intermediate species in the vapor-phase ligand exchange of BBr$_3$ with AlH$_3$ producing BHBr$_2$ and AlH$_2$Br, singlet state, after bond formation but before bond cleavage / ωB97X-D3(BJ) / ΔS(298 K, 1 bar) relative to separated reactants -137.8 J/(mol K) / B···Al separation in the additional bonding contact between the reactants 2.50 Å / B–Al Mayer BO (additional inter-reactant bond) 0.19 / Hirshfeld partial charge summed over the first reactant's atoms -0.11 e
pre-reaction complex for the gas-phase abstraction reaction AlH(CH$_3$)$_2$ + H → Al(CH$_3$)$_2$ + H$_2$, S = 1/2 / ωB97X-D3(BJ) / ΔS(298 K, 1 bar) relative to separated reactants -108.5 J/(mol K) / Al···H separation in the additional bonding contact between the reactants 1.71 Å / Al–H Mayer BO (additional inter-reactant bond) 0.62 / Hirshfeld partial charge summed over the first reactant's atoms 0.04 e / net spin population on the first reactant fragment 0.69
reactant complex of the gas-phase oxidative addition Ru(tmm)(CO)2 + SiH2Cl2 → RuH(SiHCl2)(tmm)(CO)2, singlet; tmm: trimethylenemethane / ωB97X-D3(BJ) / ΔS(298 K, 1 bar) relative to separated reactants -166.4 J/(mol K) / Ru···Cl separation in the additional bonding contact between the reactants 2.52 Å / Ru–Cl Mayer BO (additional inter-reactant bond) 0.36 / Hirshfeld partial charge summed over the first reactant's atoms -0.10 e
prereaction complex for gas-phase formation of PtH(NH₂)Cl₂(CO) from PtCl₂(CO) and NH₃ by oxidative addition (OA), multiplicity: singlet / ωB97X-D3(BJ) / ΔS(298 K, 1 bar) relative to separated reactants -146.6 J/(mol K) / Hirshfeld partial charge summed over the first reactant's atoms -0.30 e
intermediate of the gas-phase ligand exchange Ir(MeCp)(chd) + AlH3 → IrH(chd) + AlH2(MeCp), singlet, with both the old and the new bonds; chd: 1,3-cyclohexadiene / ωB97X-D3(BJ) / ΔS(298 K, 1 bar) relative to separated reactants -166.8 J/(mol K) / Ir···Al separation in the additional bonding contact between the reactants 2.40 Å / Ir–Al Mayer BO (additional inter-reactant bond) 0.61 / Ir···H separation in the additional bonding contact between the reactants 1.72 Å / Ir–H Mayer BO (additional inter-reactant bond) 0.49 / Hirshfeld partial charge summed over the first reactant's atoms -0.09 e
the product complex of the gas-phase ligand exchange Ta(CH3)3Cl2 + AlH3 → TaH(CH3)3Cl + AlH2Cl, singlet / ωB97X-D3(BJ) / ΔS(298 K, 1 bar) relative to separated reactants -156.4 J/(mol K) / Ta···Al separation in the additional bonding contact between the reactants 2.79 Å / Ta–Al Mayer BO (additional inter-reactant bond) 0.44 / Ta···H separation in the additional bonding contact between the reactants 1.93 Å / Ta–H Mayer BO (additional inter-reactant bond) 0.46 / Hirshfeld partial charge summed over the first reactant's atoms -0.08 e
post-reactive complex for MoOF$_4$ + Si$_2$H$_6$ → MoH(O)F$_3$ + SiH$_3$SiH$_2$F (ligand exchange, gas phase), S = 0 / ωB97X-D3(BJ) / ΔS(298 K, 1 bar) relative to separated reactants -135.6 J/(mol K) / Hirshfeld partial charge summed over the first reactant's atoms -0.13 e
product complex of the gas-phase protolysis Ti(N(CH3)2)4 + HCOOH → Ti(N(CH3)2)3(HCOO) + HN(CH3)2, S = 0 / ωB97X-D3(BJ) / ΔS(298 K, 1 bar) relative to separated reactants -196.4 J/(mol K) / Hirshfeld partial charge summed over the first reactant's atoms 0.14 e
encounter complex for gas-phase conversion of Ir(CH₂CHCH₂)(CO)₃ and AlCl₃ into IrCl(CO)₃ and Al(CH₂CHCH₂)Cl₂ by ligand exchange, multiplicity: singlet / ωB97X-D3(BJ) / ΔS(298 K, 1 bar) relative to separated reactants -186.3 J/(mol K) / Ir···Al separation in the additional bonding contact between the reactants 2.62 Å / Ir–Al Mayer BO (additional inter-reactant bond) 0.36 / Hirshfeld partial charge summed over the first reactant's atoms 0.48 e
reactant complex of the gas-phase reaction Al(CH3CH(CH3)O)(CH3)2 + Si(NH2)(OSiH3)3 → Al(CH3)2(NH2) + Si(OSiH3)3(OCH(CH3)2), singlet; second reactant: a molecular model of an amino group on oxide; surface modeled: silicon oxynitride / ωB97X-D3(BJ) / ΔS(298 K, 1 bar) relative to separated reactants -259.2 J/(mol K) / Hirshfeld partial charge summed over the first reactant's atoms -0.20 e
reactant complex of the gas-phase oxidative addition RhCp + CH3OH → RhH(CH3O)Cp, spin multiplicity 3 / ωB97X-D3(BJ) / ΔS(298 K, 1 bar) relative to separated reactants -123.8 J/(mol K) / Hirshfeld partial charge summed over the first reactant's atoms -0.17 e / net spin population on the first reactant fragment 1.96
the reactant complex of the gas-phase ligand exchange Ni(tmeda)Cl2 + SiH2Cl2 → NiH(tmeda)Cl + SiHCl3, triplet; tmeda: tetramethylethylenediamine / ωB97X-D3(BJ) / ΔS(298 K, 1 bar) relative to separated reactants -170.2 J/(mol K) / Ni···Cl separation in the additional bonding contact between the reactants 2.89 Å / Ni–Cl Mayer BO (additional inter-reactant bond) 0.15 / Hirshfeld partial charge summed over the first reactant's atoms 0.02 e / net spin population on the first reactant fragment 1.97